Task: estimate the r2SCAN, on the structure from HSE06, of the electrons alone, at long wavelengths result for the thulium copper sulfide TmCu3S3 [R-3, no. 148].
Answer: n (r²SCAN) 2.906 and Δn (r2SCAN) 0.139